According to DFT (PBEsol), PbSn4Te5 (R-3m) has a bulk modulus of 46 GPa.
According to MACE-MPA-0 (machine-learned potential), ZnV2Te4 (C2/m) has a shear modulus (Hill average) of 16.18 GPa, a Young's modulus (Hill average) of 43.04 GPa, a Poisson's ratio (Hill average) of 0.330, a longitudinal speed of sound in a polycrystal of 3.125 km/s, a transverse speed of sound in a polycrystal of 1.575 km/s and an elastic Debye temperature of 180.7 K.
According to hybrid DFT (HSE06), MgTa2S6 (Imm2) has a calculated band gap of 0.7 eV.
At the DFT (r2SCAN) level, Cd4Zn2STe5 (P3m1) shows a mean electron mass of 0.13 electron masses.
According to DFT (PBEsol), ordered Sn0.5Ge2.5N4 (F-43m) (+1.6% biaxial strain in the (001) plane, other dimensions held) has a calculated smallest direct gap of 1.352 eV.
According to HISS, HfZrMoCu (P4mm) has a volume of 18 Å³ per atom.
According to SevenNet-l3i5 (machine-learned potential), ordered Ba2Mg0.5Cd0.5Bi2 (Cm) has a transverse speed of sound in a polycrystal of 1.037 km/s and an elastic Debye temperature of 99.68 K.
At the PET-OMAD-S (machine-learned potential) level, TaW2Mo (Immm) (at 8 GPa) shows a lowest optical phonon at the zone centre (negative if imaginary) of 148.8 cm⁻¹.
According to DFT (PBEsol), KCuH2 (C2/m) has a volume of 15 Å³ per atom.
According to DFT (r2SCAN), Mg2TiAl (P4/mmm) has a resistivity times mean free path, ρλ (in the basal plane) of 14.10 10⁻¹⁶ Ω m² and a resistivity times mean free path, ρλ (along c) of 22.14 10⁻¹⁶ Ω m².
According to DD-r2SCANH, KZrF5 (Immm) (-1% biaxial strain in the (001) plane) has a calculated smallest direct gap of 12.81 eV.
According to HSEsol, MgSiPAs (I212121) has a calculated smallest direct gap of 1.813 eV.
According to PBEsol+DMFT, V3B4 (Immm) has a largest lasting moment of a d shell in the paramagnet of 0.117 μB, a largest instantaneous moment of a d shell of 1.762 μB and a mass enhancement of the quasiparticles of 1.181.
According to hybrid DFT (HSE06), KLiZnO2 (P3m1) has a calculated band gap of 3.4 eV.
According to hybrid DFT (HSE06), RbInW2O8 (P-3m1) has a calculated band gap of 6.3 eV.
At the hybrid DFT (HSE06) level, Cu2In (C2/c) (+2.4% biaxial strain in the (010) plane) (remark: without LO-TO splitting) shows a top optical phonon of 187 cm⁻¹.